First-principles data

crystal  symmetry  system  method  remark  result
Ge(110):H, one H on each top Ge atom, after substituting Cl for 8.8 H per nm²  -  removal of one surface atom as GeCl4(g), 1.36 nm^2 surface supercell  HSE06//r²SCAN+rVV10  not checked against measurements; an upper bound  removal energy (at the easiest site found, with any ligands taken from the surface) 1.16 eV
amorphous Al2O3 on amorphous SiO2  -  Al atom (bonded to 1 H at 1.56 Å and 3 O at 1.72 to 1.83 Å; bonded to the added H; 0.5 Å into the amorphous SiO2 from the interface) at interstitial H (charge -1; 1.4 Å into the amorphous SiO2 from the interface) in a stack  r²SCAN ΔSCF on HSE06 geometries  atoms' shifts narrowly missed their lab check; one small model of the interface; the frozen core made Al's shifts 12% off in test molecules; not converged with the cell's size  core-level Al 2p binding-energy shift (relative to the same atom without the defect) -1.61 eV
SiH2Cl2* → SiH2Cl* + Cl* reaction on Ni-precovered (22.9 Ni/nm²), Ni-terminated δ-Ni2Si(100) with axes b < a < c  -  cell cross-section 1.05 nm^2  RPBE//rev-vdW-DF2  an adsorbed state may be short-lived; it may split as it lands; the path may rise further; only an estimate, as no saddle converged; further bonds break past the saddle  activation barrier from the adsorbed reactant 0.08 eV
Pt(111) surface with a 1/4 ML (2×2) oxygen overlayer in fcc hollow sites  -  Ru atom (in C8H10O2Ru; bonded to 6 C, and to O of the surface) of the adsorbed product of the step Ru(dmbd)(CO)3 → Ru(dmbd)(CO)2* + CO* (dmbd = 2,3-dimethylbutadiene), surface coverage 0.94 nm⁻²  r²SCAN ΔSCF on r²SCAN+rVV10 geometries  its lab check passed, but had no case like this; the program warned about the relaxation's electronic state; its calibration, in a metal, may not carry over; the product may have lower forms; less sure for a transition metal in a compound  core-level Ru 3d5/2 binding energy (from the Fermi level, calibrated to one measured line) 280.55 eV
gallium zinc oxide (amorphous, 1 Ga per 1 Zn)  -  O atom (bonded to 2 Ga and 1 Zn; 3.52 Å from the defect) at an O vacancy (charge +2; the missing O was bonded to 4 Zn; nearest metals Zn at 2.3 Å, Zn at 2.5 Å, Zn at 2.7 Å, Zn at 2.7 Å and Ga at 3.3 Å)  LAK on r²SCAN geometries  such values missed their lab check; a learned potential made the glass  quadrupole coupling C_Q of ¹⁷O 4.82 MHz
the reaction Mo((CH3)3CN)(N(CH3)2)2* → Mo((CH3)3CN)(N(CH3)2)* + N(CH3)2* on Mo/N-terminated β-Mo2N(001)  -  -  optB88-vdW//rev-vdW-DF2  this method puts whole depositions too far uphill; the program warned about an electronic state  reaction energy (each species adsorbed separately) -0.05 eV
migration of CH3C(O)CC(CH3)O from adsorbed Co(CH3C(O)CC(CH3)O)(acac) onto the Co/Si-terminated CoSi2(110) surface to leave adsorbed Co(acac)  -  acac: acetylacetonate  harmonic transition-state theory on RPBE//rev-vdW-DF2  the barrier may be too low, as DFT didn't follow the whole path; the barrier may be far too high, as the path may not begin at the reactant's lowest pose  log10 of the forward rate constant in s⁻¹ (200 °C) 5.1; log10 of the forward rate constant in s⁻¹ (300 °C) 6.3; log10 of the forward rate constant in s⁻¹ (400 °C) 7.2
4H-SiC  -  scandium substituting for silicon paired with the oxygen interstitial (Sc_Si–O_i), 4H polytype, charge +1, spin 1, on the quasi-cubic site of Si, about C1 symmetry, nucleus: Sc with 1 O at 2.03 Å and 5 C at 2.08 to 2.63 Å, part of the defect, 2.48 Å from the atom with the most spin  r²SCAN on HSE06 geometries  not checked against measurements; the ground state is unsure  quadrupole coupling eQVzz/h of ⁴⁵Sc 30.3 MHz
wurtzite AlN  -  magnesium substituting for aluminum paired with the hydrogen interstitial (Mg_Al–H_i), charge +1, spin 1/2, about Cs symmetry, nucleus: Mg with 4 N at 1.98 to 2.23 Å, part of the defect, 2.23 Å from the atom with the most spin  DD-PBE0 on HSE06 geometries  -  net spin on the atom (in its Voronoi cell) 0.023 electrons
near-interface hydrogen interstitial in a-Al2O3/bixbyite-In2O3(001)  -  depth 2.3 Å in bixbyite In2O3 (from interface 1), 1 O neighbours at q = +1, 2 In neighbours at q = -1  HISS  one site in one model; one charge is only metastable; the same calculation in HSE06 missed its lab check  transition level above valence band of bixbyite In2O3 (+1/0) 6.12 eV
hydroxylated hexagonal La2O3(0001) at a coverage of 10.0 OH per nm²  -  band of the O-H stretch of hydrogen-bonded OH bonded to Hf and two La (one mode per cell) at the reacting site before the step O-H* + O-HfCl3* → (O)2HfCl2* + HCl (earlier: HfCl4 binds at O-H and loses Cl as HCl), supercell cross-section 1.2 nm²  r²SCAN+rVV10  one of several forms of this termination  mean length of the stretching bonds 0.972 Å; Cartesian force constant between the bond's two atoms (along the bond) 44.5 eV/Å²; hydrogen-bond length from H to O 2.09 Å
the reaction CCH2CHCCCHCHC* → CCH2CHCC* + CHCHC* on Ir(100)  -  -  optB88-vdW//rev-vdW-DF2  the same calculation in rev-vdW-DF2 missed its lab check  activation barrier from the adsorbed reactant 1.69 eV
amorphous In-Ga-Zn oxide (In:Ga:Zn = 1:3:2)  -  O atom (neighbours Zn at 1.94 Å (which has 4 O), Zn at 2.01 Å (4 O), Zn at 2.06 Å (4 O), In at 2.17 Å (6 O)), defect-free, quenched sample 8  LAK ΔSCF on r²SCAN geometries  not checked against measurements; a learned potential made the glass  core-level O 1s binding-energy shift (relative to its element's mean in the defect-free film) -0.45 eV
tetragonal CuAl2  I4/mcm, no. 140  C16, [001](110) shear, all other σij = 0  PBEsol  not checked against measurements; in r2SCAN an instability sets in before the peak  engineering shear strain at the peak stress 35 %
interstitial N in the subsurface of Co/Si-terminated CoSi(100)  -  N in its lowest-energy position at 2.15–4.3 Å depth, 1.3 atoms nm⁻²  rev-vdW-DF2  -  largest displacement of a host atom 0.51 Å; strain energy of the host lattice 1.53 eV
a single Co adatom on Rh(111) under 3% of biaxial compression  -  -  transition-state theory on r²SCAN+rVV10 with PBEsol's prefactor  not checked against measurements; the slab's magnetism may be an artefact  rate per path of hopping in the easiest direction (25 °C) 3.1e+10 s⁻¹; rate per path of hopping in the easiest direction (100 °C) 7.5e+10 s⁻¹
β-Si3N4(0001) covered with NH2 (6.0 nm⁻²) and NH (6.0 nm⁻²)  -  gain peak (mostly the N-H stretch of hydrogen-bonded NH2 bonded to Si; the higher in wavenumber of 2 such) in the infrared difference spectrum (after less before, reacting groups only, field normal to the surface, 20 cm-1 line width) of the step N-HfCl(NH2)2* + NH3 → N-Hf(NH2)3* + HCl (earlier: HfCl4 binds at N-H and loses Cl as HCl, then NH3 replaces the grafted group's Cl with NH2, releasing HCl (twice)), supercell cross-section 1.5 nm²  r²SCAN+rVV10  such values missed their lab check in r2SCAN+rVV10; the product may have lower forms  harmonic wavenumber 3338 cm-1
cubic Cu  Fm-3m, no. 225  Ni_Cu-H_i pair, periodic simulation cell of 108 sites  r2SCAN  not checked against measurements  binding energy (of the most stable configuration found, positive if they attract) 0.188 eV
hexagonal TaB2  P6/mmm, no. 191  vacancy-mediated migration of beryllium, occupying the Ta lattice site, associated with a missing Ta atom  optB86b-vdW on r²SCAN geometries  not checked against measurements; activation energies built on it missed their lab check  migration barrier (within the (001) plane) 5.20 eV; top of the highest hop in which the guest moves (above the lowest guest-vacancy pair) 5.20 eV
bilayer of GaSe-type GaInS2 (S-Ga-In-S from the bottom) sliding from AbbA BccB to AbbA CaaC stacking  -  stacking written from the bottom layer up, anion sites capitalized  LDA  not checked against measurements  lattice constant (fixed at the lone layer's) 3.660 Å; change in the electrostatic potential step (vacuum above minus below) 23.1 mV; switchable 2D polarization (half the magnitude of the change in the vertical dipole per area) 0.102 pC/m; sliding barrier (out of AbbA BccB stacking) 18.38 meV per unit cell; sliding barrier per area (out of AbbA BccB stacking) 1.584 meV/Å²; sliding barrier (out of AbbA CaaC stacking) 13.88 meV per unit cell
bare NiSi (010) substrate (Pnma axes, b < a, c)  -  C atom (bonded to 3 H and C; one of 9 alike) of intact adsorbed Ta(NtBu)(NEt2)3, surface coverage 0.44 nm⁻²  RPBE ΔSCF on r²SCAN+rVV10 geometries  not checked against measurements; the thin slab distorts; the surface is metastable, as it has a lower form  core-level C 1s binding-energy shift (relative to C bonded to 3 H and C in gaseous Ta(NtBu)(NEt2)3, a mean over 9 such atoms, after adding the adsorbate-free surface's work function) 0.30 eV
an As vacancy with added H near the interface of Al2O3 on cation-terminated In0.5Ga0.5As(001)  -  7.9 Å into the In0.5Ga0.5As from interface 1, the upper cation-terminated (001) face of In0.5Ga0.5As against Al2O3  r2SCAN  one site in one model; shallow levels aren't counted  stable charge across the gap of In0.5Ga0.5As 0.00 e
cation-codoped polar orthorhombic HfO2 containing Y (6.25% of cation sites) and Ta (6.25% of cation sites)  -  on a (001) polar-phase template at +2% epitaxial strain, in its own energetically favored orientation, one Hf28Y2Ta2O64 quasirandom configuration  r²SCAN+rVV10  -  effective coordination number of Y 6.7; mean bond length of Y 2.271 Å; effective coordination number of Hf 6.6; mean bond length of Hf 2.139 Å; effective coordination number of Ta 6.3; mean bond length of Ta 2.045 Å
θ-Al2O3  C2/m, no. 12  nickel interstitial migration, path: the lowest for long-range travel along one line, charge +2  HSE06  a rival form or path lies close; the supercell may bias an open shell's anisotropy; not checked against measurements  lowest principal value of the saddle's elastic dipole less the ground state's orientation average (positive if it expands the crystal) -11.2 eV; middle principal value of the saddle's elastic dipole less the ground state's orientation average (positive if it expands the crystal) 3.6 eV; highest principal value of the saddle's elastic dipole less the ground state's orientation average (positive if it expands the crystal) 9.6 eV